Calculations on an As interstitial in stibnite diantimony trisulfide with HSE yield a d_min(As–S), q = +5 of 2.15 angstrom, a d_min(As–S), q = +3 of 2.18 angstrom, a d_min(As–S), q = +1 of 2.22 angstrom, a d_min(As–S), q = -1 of 2.18 angstrom and a d_min(As–S), q = -3 of 2.26 angstrom.